DFT-PBE predicts that Te2MoO9 (No. 65) (remark: doubtful: the gap is so narrow that the bands may be inverted) has an electron effective mass of 0.35 electron masses. DFT-r2SCAN predicts that Cs2AgInCl6 (No. 225) (constrained to the Cs2AgInBr6 lattice) has an electron effective mass of 0.32 electron masses. DFT-PBE gives Ga3Al3AsP5 (P1) (remark: doubtful) an electron effective mass of 0.19 electron masses. DFT-PBE gives Lu2HgS4 (No. 227) an electron effective mass of 0.09 electron masses. DFT-PBE predicts that HfZrTi2O8 (No. 21) (+1.6% uniaxial deformation along [001]) (remark: doubtful) has an electron effective mass of 0.74 electron masses. DFT-PBEsol gives Y3LuO6 (No. 146) (+1.2% (0001) biaxial strain) an electron effective mass of 0.45 electron masses. DFT-r2SCAN gives kesterite Ag2ZnSiSe4 an electron effective mass of 0.14 electron masses. DFT-PBEsol predicts that LiInO2 (Cmmm) has an electron effective mass of 0.27 electron masses. LDA+U predicts that HfWO5 (No. 107) has an electron effective mass of 0.42 electron masses. MS2 gives CuBiF4 (No. 166) an electron effective mass of 0.93 electron masses. DFT-PBE predicts that fluorite TiO2 has an electron effective mass of 0.74 electron masses. In experiments on TiO2 (anatase, I41/amd), the electron mass is 1 m_e (smallest effective mass, slightly oxygen-deficient). r2SCAN+rVV10 gives SnSiGeO6 (No. 1) ((001)-plane biaxial strain: -4.5%, cell clamped out of plane) an electron effective mass of 0.44 electron masses. DFT-PBEsol predicts that TiSi6C7 (No. 160) (-0.75% (0001) biaxial strain) has an electron effective mass of 1.17 electron masses. PBE+U gives an ultrathin sheet of CrOBr an electron effective mass of 1.02 electron masses. DFT-PBEsol gives HgZn3Te4 (No. 156) (-1.5% (11-20) biaxial strain) an electron effective mass of 0.05 electron masses. r2SCAN+rVV10 gives SnSi11 (No. 5) (constrained to the GeSi11 lattice) (remark: doubtful) an electron effective mass of 0.26 electron masses. PBE+D3(BJ) predicts that Ca2Mg2OF6 (No. 59) (+1% (001) biaxial strain) has an electron effective mass of 0.50 electron masses. DFT-PBE gives an ultrathin sheet of W3MoS7Te (in-plane strain: +1.2%, biaxial) an electron effective mass of 0.36 electron masses. DFT-PBE predicts that GeSnO4 (No. 173) has an electron effective mass of 0.45 electron masses. GFN1-xTB (tight binding) predicts that TiSi4C5 (No. 119) (remark: doubtful) has an electron effective mass of 5.27 electron masses. DFT-r2SCAN predicts that Ba2HfPbO6 (No. 123) (uniaxially strained by +2.4% along [001], zero transverse strain) has an electron effective mass of 0.19 electron masses. SCAN gives InAlAs2 (Pmn21) an electron effective mass of 0.08 electron masses. GLLB-SC gives Ca2NF (No. 164) an electron effective mass of 0.45 electron masses. RPBE gives KCdF3 (No. 221) (constrained to the KZnF3 lattice) an electron effective mass of 0.47 electron masses. r2SCAN+D3(BJ) predicts that InGaSe2 (No. 160) has an electron effective mass of 0.13 electron masses. GFN1-xTB (tight binding) gives GeSi9 (No. 8) (uniaxially strained by +2% along [010], zero transverse strain) an electron effective mass of 0.37 electron masses. DFT-PBE gives erniggliite (Tl2As2SnS6) an electron effective mass of 0.51 electron masses. DFT-PBE gives In2ScAlO6 (Cm) (-1% uniaxial strain along [100]) an electron effective mass of 0.30 electron masses. DFT-PBE gives GaNbC2 (P63mc) (remark: doubtful: the gap is so narrow that the bands may be inverted) an electron effective mass of 0.34 electron masses. AM05 predicts that Pb2ZrTiO6 (No. 123) has an electron effective mass of 0.75 electron masses. GFN1-xTB (tight binding) gives diamond (C) ((001)-plane biaxial strain: -3%, cell clamped out of plane) an electron effective mass of 0.35 electron masses. In experiments on unstrained C (diamond, Fd-3m), the electron mass is 0.386 m_e (single crystal, conductivity, time-resolved cyclotron resonance). DFT-PBEsol gives InGaN2 (P3m1) (remark: doubtful: the gap is so narrow that the bands may be inverted) an electron effective mass of 0.05 electron masses.